Computed values

crystal; space group; system; functional; remark; result
alpha-Ti; No. 194; vacancy-assisted diffusion of substitutional Ge on Ti sites, path: the lowest for long-range travel within one plane; DFT (PBEsol); "a rival form or path lies close; this method missed its lab check"; "ΔP_min, lowest principal value of the transition-state elastic dipole tensor less the orientational average of the ground-state one (P > 0 for expansion) -2.1 eV; middle principal value of the elastic dipole difference between the transition state and the orientational average of the ground state, positive for expansion -0.9 eV; largest eigenvalue of ΔP_ij = P_ij(saddle) − ⟨P_ij(ground state)⟩ averaged over orientations (positive for lattice expansion) 9.1 eV"
ZrO2, polar orthorhombic phase (Pca21); -; (001) film at -2% biaxial strain, single domain, axis 1 the long one and 3 along the polarization as counted from fluorite; r²SCAN+rVV10; not checked against measurements; effective d33 of a film clamped by its substrate, along the film normal -2.43 pm/V
gaseous Zn(NMe2)⁺; -; triplet, cation of: (dimethylamido)zinc; ωB97X-D3(BJ); -; zinc–nitrogen distance 2.066 angstrom
Ga-doped 4H-SiC (P6₃mc, 0.781% of Si sites substituted, 3.8×10²⁰ cm⁻³); -; periodic array of neutral dopants, site beside 4 C (hexagonal), at the undoped r2SCAN lattice, site symmetry 3m, no spin-orbit coupling; TASK on r²SCAN geometries; "not checked against measurements; another form is close in energy, and other methods may prefer it"; "energy shift upon doping of the lowest component of the split valence band maximum -0.143 eV; spectral weight (SW) of the lowest of the levels split from the top of the valence band 23 %; ΔE on doping of the 2nd-lowest split VBM level 0.086 eV; second-lowest-sublevel spectral weight of the split valence band edge E_v 74 %"
clean NiO(100); -; reaction Ni* + H(Me2amd)(g) → Ni(Me2amd)* + H* (on O) (Me2amd = N,N'-dimethylacetamidinate) at a top Ni atom (originally bonded to 5 O), 1.38 nm² cell; HSE06-D3(BJ)//r²SCAN+rVV10; not checked against measurements; ΔE_uptake of the ligand -1.27 eV
Pt(CH3)2(CO)* → Pt(CH3)2* + CO* over the Si-terminated (011) facet of PtSi (b < a < c); -; -; harmonic transition-state theory on rev-vdW-DF2; "this method missed its lab check on barriers; a pose with a barely broken bond is lower"; log10(k_rev/s⁻¹) at 300 °C, per site at unit coverages 9.2
Cr adatom on free-standing monolayer h-BN; -; -; dielectric-dependent range-separated hybrid r²SCAN; a further charge may be stable; "thermodynamically stable charge state with the Fermi level at mid-gap 0.00 e; maximum stable charge state 1 e; most negative stable charge state -1 e"
lone titanium atom on a free-standing one-layer 1H-MoS2 membrane with one vacant S column (two S atoms missing); -; -; rev-vdW-DF2 on r²SCAN+rVV10 geometries; the same calculation in r2SCAN+rVV10 missed its lab check; "binding energy at the most stable site, relative to the free atom (positive = bound) 5.23 eV; transition-state energy for penetration relative to the free atom -1.73 eV; ΔE at the most stable site, relative to an adatom on the defect-free sheet -2.51 eV; energy relative to an adatom on the pristine sheet at the transition state for passing through 0.99 eV"